First-principles data

With r2SCAN, we obtain for NaCa2 (P-3m1, #164) a formation energy of 0.04 eV/atom.